Compound & Case & Method & Remark & Result \\
\hline
bare Ru(0001) & Ta atom (in C8H24N4Ta; bonded to 4 N, and to 3 Ru of the surface) of the adsorbed product of the step Ta(NMe2)5 → Ta(NMe2)4* + NMe2*, coverage 0.99 per nm² & PBEsol ΔSCF on r2SCAN+rVV10 geometries & its lab check passed, but had no case like this; its calibration, in a metal, may not carry over; the product may have lower forms; less sure for a transition metal in a compound & Ta 4f7/2 XPS peak position on a Fermi-referenced binding-energy scale calibrated with one measured line 23.66 eV \\
α-cristobalite SiO$_2$(101) slab with single (Q3) silanols at a coverage of 4.9 nm⁻² & Ta atom (bonded to 5 O, and to O of the surface) of intact adsorbed Ta(OEt)5, adsorbed at an areal density of 0.61/nm² & r2SCAN ΔSCF on r2SCAN+rVV10 geometries & its lab check passed, but had no case like this; its calibration, in a metal, may not carry over; less sure for a transition metal in a compound & Ta 4f7/2 core-level binding energy (CLBE, from the surface's pre-adsorption vacuum level, aligned to one measured peak) 31.43 eV \\
clean NiAl(110) & Ta atom (bonded to 5 F, and to Ni of the surface) of intact adsorbed TaF5, adsorbed at an areal density of 1.08/nm² & RPBE ΔSCF on r2SCAN+rVV10 geometries & its lab check passed, but had no case like this; its calibration, in a metal, may not carry over; less sure for a transition metal in a compound & Ta 4f7/2 XPS peak position on a Fermi-referenced binding-energy scale calibrated with one measured line 25.54 eV \\
gaseous pentamethoxotantalum (Ta(OMe)5) & Ta atom (bonded to 5 O), free gas-phase molecule & r2SCAN ΔSCF on r2SCAN+rVV10 geometries & its lab check passed, but lacked some of these elements; its calibration, in a metal, may not carry over; less sure for a transition metal in a compound & Ta 4f7/2 core-electron binding energy (CEBE) relative to vacuum after calibration to a single measured line 31.39 eV \\
distorted, bare (100) slab of cubic TaN & surface Ta atom (bonded to 3 N, and to 2 O of the adsorbate; 0.2 Å above the adsorbate-free surface's top heavy atom) beside reacted O3 (split into 3 × O (on Ta)), adsorbed at an areal density of 0.65/nm² & PBEsol ΔSCF on r2SCAN+rVV10 geometries & its lab check passed, but had no case like this; the thin slab distorts; the surface is metastable, as it has a lower form; the slab is probably too thin, so it may be 0.4 eV off; its calibration, in a metal, may not carry over; other products may be lower & Ta 4f7/2 XPS peak position on a Fermi-referenced binding-energy scale calibrated with one measured line 24.29 eV \\
bare Ta(110) & surface Ta atom (bonded to H and 10 Ta, and to Cl of the adsorbate; 0.1 Å above the adsorbate-free surface's top heavy atom) beside reacted HCl (split into Cl (on Ta) and H (on Ta)), coverage 0.81 per nm² & r2SCAN ΔSCF on r2SCAN+rVV10 geometries & other products may be lower & Ta 4f7/2 XPS peak position on a Fermi-referenced binding-energy scale calibrated with one measured line 22.18 eV; E$_B$(Ta 4f7/2) − E$_B$(substrate Ta 4f7/2) 0.62 eV; initial-state contribution to the Ta 4f7/2 core-level shift relative to the substrate peak 0.72 eV; final-state relaxation term in BE(Ta 4f7/2) − BE(substrate Ta 4f7/2) -0.10 eV \\
Si(100)-(2×1) with two H atoms per dimer, one at each end & Ta atom (bonded to H and 5 Cl) of intact adsorbed TaCl5, adsorbed at an areal density of 0.85/nm² & HSE06 ΔSCF on r2SCAN+rVV10 geometries & its lab check passed, but had no case like this; its calibration, in a metal, may not carry over; less sure, as electrons probably drifted into a level that the hole pulls down; less sure for a transition metal in a compound & Ta 4f7/2 core-level binding energy (CLBE, from the surface's pre-adsorption vacuum level, aligned to one measured peak) 31.65 eV \\
clean surface of InGaZnO$_4$ in the amorphous phase & Ta atom (bonded to 5 Cl, and to O of the surface) of intact adsorbed TaCl5, adsorbed at an areal density of 0.86/nm² & HSE06 ΔSCF on r2SCAN+rVV10 geometries & its lab check passed, but had no case like this; one small patch, and a learned potential made the glass; partly dissociated, with a bond stretched by over 18%; its calibration, in a metal, may not carry over; a bond of the surface opens; less sure, as electrons probably drifted into a level that the hole pulls down; less sure for a transition metal in a compound & Ta 4f7/2 core-level binding energy (CLBE, from the surface's pre-adsorption vacuum level, aligned to one measured peak) 32.86 eV \\
amorphous Al2O3 with 7.2 OH per nm² & Ta atom (in C10H31N5Ta; bonded to 5 N, and to O of the surface) of reacted Ta(NMe2)5 (turned into C10H31N5Ta (with H from the slab, on O)), coverage 0.45 per nm² & PBEsol ΔSCF on r2SCAN+rVV10 geometries & its lab check passed, but had no case like this; one small patch, and a learned potential made the glass; the surface is metastable, as it has a lower form; its calibration, in a metal, may not carry over; other products may be lower; less sure for a transition metal in a compound & Ta 4f7/2 core-level binding energy (CLBE, from the surface's pre-adsorption vacuum level, aligned to one measured peak) 29.28 eV \\
clean RuAl(110) & Ta atom (in Cl4Ta; bonded to 4 Cl, and to 2 Ru and 2 Al of the surface) of reacted TaCl5 (split into Cl4Ta (on Al and Ru) and Cl (on Al and Ru)), adsorbed at an areal density of 1.00/nm² & PBEsol ΔSCF on r2SCAN+rVV10 geometries & its lab check passed, but had no case like this; its calibration, in a metal, may not carry over; other products may be lower; less sure for a transition metal in a compound & Ta 4f7/2 XPS peak position on a Fermi-referenced binding-energy scale calibrated with one measured line 24.00 eV \\
bare CoSi$_2$(111) slab whose topmost trilayer is Si–Co–Si & Ta atom (in Cl3Ta; bonded to 3 Cl, and to 4 Si and 3 Co of the surface) of reacted TaCl5 (split into Cl3Ta (on Co and Si), Cl (on Si) and Cl (on Co and Si)), adsorbed at an areal density of 0.91/nm² & PBEsol ΔSCF on r2SCAN+rVV10 geometries & its lab check passed, but had no case like this; its calibration, in a metal, may not carry over; other products may be lower; less sure for a transition metal in a compound & Ta 4f7/2 XPS peak position on a Fermi-referenced binding-energy scale calibrated with one measured line 23.18 eV \\
β-Si3N4(0001) with 6.0 NH2 and 6.0 NH per nm² & Ta atom (in C6H20N4Ta; bonded to 4 N, and to N of the surface) of the adsorbed product of the step N-Ta(NMe2)4* + NH3 → N-Ta(NH2)(NMe2)3* + HNMe2 (earlier: Ta(NMe2)5 binds at N-H and loses NMe2 as HNMe2), coverage 0.67 per nm² & r2SCAN ΔSCF on r2SCAN+rVV10 geometries & its lab check passed, but had no case like this; its calibration, in a metal, may not carry over; the product may have lower forms; less sure for a transition metal in a compound & Ta 4f7/2 core-level binding energy (CLBE, from the surface's pre-adsorption vacuum level, aligned to one measured peak) 28.71 eV \\